First-principles data

ordered CoNiAl$_{0.5}$In$_{1.5}$ (I4mm) was studied in DFT-PBEsol, where its average DOS within approximately ±0.4 eV of the Fermi level equals 0.582 states/eV per atom, its spin polarisation in the vicinity of the Fermi level equals -6.22 %, its maximum spin magnetic moment on a single atom equals 0.673 μ_B and its alloy formation enthalpy from the P4/mmm parent compounds CoNiIn$_{2}$ and CoNiAl$_{2}$ equals 43.84 meV atom⁻¹.

Within r²SCAN+rVV10, P substituting for S in Pt2SSe2Te (P3m1) (1 in 4) is found to have an average DOS within approximately ±0.4 eV of the Fermi level of 0.243 states/eV per atom.

Within DFT-PBE, a neutral carbon-site vacancy (VC) (next to 3 Ta and 1 W) in WTaSi$_{2}$C$_{4}$ (P3m1) (32-atom cell) is found to have an average DOS within approximately ±0.4 eV of the Fermi level of 0.321 states/eV per atom.

CoFe2O4 (Fd-3m) was studied in DFT (r2SCAN), where its average DOS within approximately ±0.4 eV of the Fermi level equals 0.957 states/eV per atom, its spin polarisation in the vicinity of the Fermi level equals 12.99 % and its maximum spin magnetic moment on a single atom equals 2.990 μ_B.

A neutral tin-site vacancy (VSn) (site 5 of 5) in ordered Sn$_{2.5}$Ge$_{0.5}$C$_{2}$ (Cm) (30-atom cell) was studied in r²SCAN+rVV10, where its average DOS within approximately ±0.4 eV of the Fermi level equals 0.252 states/eV per atom.

In$_{3}$AsSb$_{2}$ (P3m1) was studied in DFT-PBEsol (remark: doubtful), where its average DOS within approximately ±0.4 eV of the Fermi level equals 0.059 states/eV per atom.

A neutral silicon-on-carbon antisite defect (SiC) in GeSi$_{4}$C (P3m1) (24-atom cell) was studied in DFT (r2SCAN), where its average DOS within approximately ±0.4 eV of the Fermi level equals 0.091 states/eV per atom.

Within DFT (r2SCAN), a neutral carbon-site vacancy (VC) in Ti$_{4}$CN (Cmmm) (24-atom cell) is found to have an average DOS within approximately ±0.4 eV of the Fermi level of 0.569 states/eV per atom.

Tungsten replacing titanium (WTi) in ordered Zr$_{0.5}$Ti$_{0.5}$C (R$\bar{3}$m) (25% W) was studied in MS2, where its average DOS within approximately ±0.4 eV of the Fermi level equals 0.240 states/eV per atom.

A neutral Ge vacancy (site 3 of 11) in PbGe11 (P3m1) (48-atom cell) was studied in DFT-PBEsol (remark: doubtful), where its average DOS within approximately ±0.4 eV of the Fermi level equals 0.212 states/eV per atom.

Within DFT-PBE, sulfur replacing nitrogen (SN) (site 3 of 8) in NbTi$_{4}$Zr$_{3}$N$_{8}$ (Pm) (6.25% S) is found to have an average DOS within approximately ±0.4 eV of the Fermi level of 0.393 states/eV per atom.

Within DFT-PBEsol, Au substituting for Co in HfCoNiSi2 (I-4m2) (11.1% Au) is found to have an average DOS within approximately ±0.4 eV of the Fermi level of 0.616 states/eV per atom, a spin polarisation in the vicinity of the Fermi level of -1.66 % and a maximum spin magnetic moment on a single atom of 0.413 μ_B.

Within r²SCAN+SOC, MoTaN$_{2}$ (P3) is found to have an average DOS within approximately ±0.4 eV of the Fermi level of 0.498 states/eV per atom.

Bismuth replacing tin (BiSn) (6-fold site) in Sn$_{3}$Pt$_{2}$ (P6$_{3}$/mmc) (16.7% Bi) was studied in DFT-PBE (remark: doubtful), where its average DOS within approximately ±0.4 eV of the Fermi level equals 0.390 states/eV per atom.

Antimony replacing germanium (SbGe) in IrMn$_{2}$Ge (F$\bar{4}$3m) (25% Sb) was studied in DFT-PBEsol, where its average DOS within approximately ±0.4 eV of the Fermi level equals 0.734 states/eV per atom, its spin polarisation in the vicinity of the Fermi level equals 78.98 %, its net spin magnetisation per cell equals 13.02 μ_B and its maximum spin magnetic moment on a single atom equals 3.048 μ_B.

A neutral indium-on-arsenic antisite defect (InAs) in ordered In$_{0.5}$Al$_{0.5}$As$_{0.5}$Sb$_{0.5}$ (R3m) (28-atom cell) was studied in DFT-PBEsol, where its average DOS within approximately ±0.4 eV of the Fermi level equals 0.428 states/eV per atom.